Computed values

* ordered K$_{0.5}$Na$_{0.5}$LiS (space group P4mm), Ba$_\text{K}$ defect, on 1 of 4 sublattice sites: PBEsol substitutional energy 0.32 eV
* Cu$_{3}$NiPt (space group C2), Pd$_\text{Ni}$ defect, on 1 of 7 sublattice sites: HSE06 density of states N(E) averaged over approximately E$_{F}$ ± 0.4 eV 0.387 states/eV per atom
* MoTiGe$_{2}$Si$_{2}$ (space group F222): BLYP density of states N(E) averaged over approximately E$_{F}$ ± 0.4 eV 0.401 states/eV per atom
* (001) InMoO$_{4}$ surface (space group P2$_{1}$/c), thickness t = 3.6 Å: HSEsol computed energy band gap 2.15 eV
* As3Se4 (space group R-3m), sheet, 1 layer: HSE06+D3(BJ) density of states N(E) averaged over approximately E$_{F}$ ± 0.2 eV 0.371 states/eV per atom
* FeSi2 (space group Cmce), Ni substituting for Si (site 2 of 2), 1 in 16: r²SCAN (remark: doubtful: it includes the strain energy of another functional's geometry) substitutional energy 1.91 eV
* RbLuO2 (space group P63/mmc), (11-20) surface, 8.5 Å film: HSE06 mean NN distance 2.302 Å, film thickness measured between the outermost atomic centers 8.551 Å, minimum distance between any two atoms 2.080 Å
* n = 2 Ruddlesden–Popper Ti$_{2}$Sr$_{3}$O$_{7}$, Re$_\text{Sr}$ defect (9-fold site), on 1 of 12 sublattice sites: r²SCAN (remark: doubtful: two programs disagree under PBEsol) largest local magnetic moment (spin contribution) 0.491 μB
* (100) InPtMg$_{2}$Sr surface (space group I4mm), thickness t = 8.7 Å: r²SCAN density of states N(E) averaged over approximately E$_{F}$ ± 0.2 eV 0.573 states/eV per atom
* (11$\bar{2}$0) FeMgRb$_{2}$H$_{6}$ surface (space group P$\bar{3}$m1), thickness t = 11.9 Å: PBEsol computed lowest direct band-gap energy E$_{dir}$ 0.687 eV
* (110) half-Heusler PbPtHf surface, thickness t = 4.5 Å: r²SCAN surface energy γ 1.42 J m-2
* GaZnTi, (11$\bar{2}$0) slab, thickness ≈ 8 Å: PBEsol unit-cell edge length a 2.935 Å, lattice constant b 7.240 Å, mean NN distance 2.557 Å, thickness between the outermost atoms 6.720 Å
* V5Cr4Zn (space group P4/mmm), (101) surface, 8.6 Å film: r²SCAN+rVV10 workfunction 3.90 eV
* WSnS3Se (space group Imm2), (110) surface, 10.2 Å film: r²SCAN+SOC workfunction 5.57 eV
* WTi5C4Si2 (space group P3m1), neutral Si vacancy (next to 3 Ti and 3 W), 48-atom cell, from the pure elements: r²SCAN (remark: doubtful) formation enthalpy 1.79 eV
* Sc$_{2}$Sr$_{2}$BaO$_{6}$ (space group I4/mmm), Mg$_\text{Sr}$ defect, on 1 of 6 sublattice sites: HISS computed widest DOS gap near the Fermi level E$_{F}$ 4.016 eV, computed occupied-unoccupied gap 4.016 eV
* tetragonal lead titanate, C$_\text{O}$ defect (1-fold site), on 1 of 18 sublattice sites: r²SCAN computed widest DOS gap near the Fermi level E$_{F}$ 0.778 eV, computed occupied-unoccupied gap 0.778 eV
* Al₂CeGe₂ (space group P3̄m1), (112̄0) surface, film 8.5 angstroms in thickness: MS-PBEl (remark: doubtful) workfunction 3.69 eV
* Ga$_{2}$RuSc$_{4}$Mg (space group R$\bar{3}$m): AM05 density of states N(E) averaged over approximately E$_{F}$ ± 0.4 eV 0.482 states/eV per atom
* Mo4S5SeTe2 (space group Pm), neutral Li interstitial, 24-atom cell, from the pure elements: rev-vdW-DF2 (remark: doubtful: it includes the strain energy of another functional's geometry) formation enthalpy -0.68 eV
* ordered Mg$_{0.5}$Zn$_{0.5}$O (space group I$\bar{4}$2d), Ga$_\text{Zn}$ defect, biaxial ε$_{∥}$ = +0.75% on (001), doping level 1/8: LDA (remark: doubtful: it includes the strain energy of another functional's geometry) substitutional energy 0.15 eV
* Pt$_{7}$HfCa$_{2}$P$_{3}$ (space group F222), Pd$_\text{Pt}$ defect (site 2 of 4), on 1 of 14 sublattice sites: AM05 density of states N(E) averaged over approximately E$_{F}$ ± 0.4 eV 0.339 states/eV per atom
* SnSc$_{6}$Mg (space group P$\bar{6}$m2): PBEsol bulk modulus B 62 GPa
* CrLiCs$_{2}$I$_{6}$ (space group P$\bar{3}$m1): r²SCAN unit-cell edge length a 8.173 Å, c 6.990 Å
* AlPd$_{7}$Ge$_{2}$ (space group I4/mmm), Cu$_\text{Ge}$ defect, on 1 of 6 sublattice sites: PET-OMat-S (machine-learned potential) substitutional energy 1.75 eV
* Ga$_{4}$BaO$_{7}$ (space group C2/c): r²SCAN unit-cell edge length a 13.66 Å, lattice constant b 9.410 Å, c 5.786 Å, angle β between the conventional lattice vectors a and c 104.6 degrees
* Ga$_{4}$CuPt$_{2}$Ba (space group R$\bar{3}$m), O$_\text{i}^{0}$ defect, cell size N$_{atoms}$ = 32: HSE06 density of states N(E) averaged over approximately E$_{F}$ ± 0.4 eV 0.321 states/eV per atom
* Al$_{3}$Ga$_{3}$InN$_{7}$ (space group R3m), V$_\text{Ga}^{0}$ defect (site 1 of 3), 42-atom simulation cell, with respect to the elemental phases: HSE06 (remark: doubtful: it includes the strain energy of another functional's geometry) formation enthalpy 7.63 eV
* ordered Cd$_{0.6}$Zn$_{0.4}$S$_{0.4}$Te$_{0.6}$ (space group Cm), V$_\text{S}^{0}$ defect (next to 3 Cd and 1 Zn), 30-atom simulation cell, with respect to the elemental phases: PET-OMat-S (machine-learned potential) formation enthalpy 2.75 eV
* Zn$_{8}$Hf$_{3}$Sc (space group P3m1), C$_\text{i}^{0}$ defect, cell size N$_{atoms}$ = 36: N12 density of states N(E) averaged over approximately E$_{F}$ ± 0.4 eV 0.775 states/eV per atom
* CuNi$_{3}$ (space group C2/m): r²SCAN density of states N(E) averaged over approximately E$_{F}$ ± 0.4 eV 1.016 states/eV per atom, spin polarization around the Fermi energy -68.49 %, largest local magnetic moment (spin contribution) 0.798 μB
* Sn4Ge4S3Se5 (space group Pm), Cl substituting for Se (site 4 of 5), 1 in 10: rVV10 computed widest DOS gap near the Fermi level E$_{F}$ 0.717 eV, computed occupied-unoccupied gap 0.000 eV